DFT results

## CH2CH2I adsorbed on Ir(111) precovered with 3.1 acac per nm², 1.61 nm² cell, acac: acetylacetonate
optB88-vdW//rev-vdW-DF2 results
remark: the same calculation in rev-vdW-DF2 missed its lab check on clean surfaces; the layer rearranges into a higher form than its reference, and a lower one may exist; an adsorbed state may be short-lived; the layer has a lower arrangement that the search missed; the search may have missed a lower arrangement of the layer
ΔEf (vs. CH4(g), HI(g), H2(g)): 1.12 eV

## Al(CH3CH(CH2)CH3)Cl adspecies on (100)-oriented, aluminum-terminated NiAl
r²SCAN+rVV10//rev-vdW-DF2 results
remark: the same calculation in rev-vdW-DF2 missed its lab check
formation energy relative to Al(s), CH4(g), HCl(g) and H2(g): -0.01 eV